First-principles data

## chalcopyrite AgAlTe2 (101)/tetragonal AgInSe2 (101), lattice match 2
r2SCAN+rVV10 with HSE06 band edges results
remark: not checked against measurements
valence offset (film less substrate): 0.38 eV
conduction offset (film less substrate): 1.46 eV

## P63/mmc NiSb(10-10) on Pnma Ca2SiO4(010)
r2SCAN+rVV10 results
remark: this method failed a lab check: work of separation
work of separation: 0.72 J/m²

## film of trigonal CaI2 (0001) on rhombohedral Ba2BiSbO6 (10-11)
r2SCAN+rVV10 results
work of separation: 0.19 J/m²
shortest distance across: 3.61 Å
interface dipole: -0.12 eV

## film of α-Mg3Sb2 (0001) on orthorhombic Sb2Se3 (100)
r2SCAN+rVV10 results
work of separation: 0.52 J/m²
shortest distance across: 2.56 Å
interface dipole: -0.62 eV

## Ti-terminated TiB2 (0001) covered by La (001)
r2SCAN+rVV10 results
work of separation: 2.74 J/m²
work of adhesion (at most twice the metal's surface energy): 1.68 J/m²
contact angle: 0 degrees
spacing: 2.67 Å

## Nb3Te/Si (100) stack
r2SCAN meta-GGA results
interface energy: 0.60 J/m²

## Pna21 ZnGeN2(010) on P42/nmc HfO2(100)
r2SCAN+rVV10 with HSE06 band edges results
valence offset (film less substrate): 1.72 eV
conduction offset (film less substrate): -1.32 eV

## CaTiO3 (001) covered by Au (001)
r2SCAN+rVV10 results
spacing: 2.22 Å

## hexagonal GaN (11-20)/tetragonal Si3Ge (112) [diamond structure (110)]
r2SCAN+rVV10 with HSE06 band edges results
valence offset (film less substrate): -1.88 eV
conduction offset (film less substrate): 0.50 eV

## NbB (010) covered by Hf (0001)
r2SCAN+rVV10 results
work of separation: 4.32 J/m²
work of adhesion (at most twice the metal's surface energy): 4.32 J/m²
contact angle: 7 degrees
spacing: 2.15 Å

## Nd2Zn2O5/Si interface
dielectric-dependent PBE0 results
remark: a learned potential made the glass; this method failed its lab check; 4f levels left out
theoretical insulator gap: 4.320 eV

## C in place of Si at the interface of TiSi(010) on Si(110), 1.59×10¹⁴ per cm²
r2SCAN meta-GGA results
remark: another sort of site lies lower; the contact is strongly strained; an idealized interface; this method failed its lab check
energy relative to the main interface site (in place of Si, in the interior of Si): 0.90 eV
energy relative to the main interface site (in place of Si, in the fifth atomic layer of Si): 0.88 eV
energy relative to the main interface site (in place of Si, in the third atomic layer of Si): 0.67 eV
energy relative to the main interface site (in place of Si, in the second atomic layer of Si): 0.53 eV
energy relative to the main interface site (in place of Si, in the first atomic layer of Si): 0.66 eV
energy relative to the main interface site (in place of Si, in the first atomic layer of TiSi): 0.33 eV

## Ta2B/3C-SiC (100) stack
r2SCAN with HSE06 band edges results
remark: this method failed its lab check
electron barrier: 0.46 eV
hole barrier: 1.77 eV

## corundum-type Al2O3 (01−12) covered by Pt3Sn (111)
r2SCAN+rVV10 results
spacing: 2.16 Å

## hexagonal MgB2 (10-11)/tetragonal MgF2 (100) stack
r2SCAN+rVV10 with HSE06 band edges results
remark: this method failed a lab check: a barrier's change between two metals on one substrate
electron barrier: 2.26 eV
hole barrier: 7.37 eV

## film of orthorhombic Si2CN4 (100) on tetragonal Ca4As2O (001)
r2SCAN+rVV10 results
work of separation: 1.28 J/m²
shortest distance across: 2.20 Å
interface dipole: 1.81 eV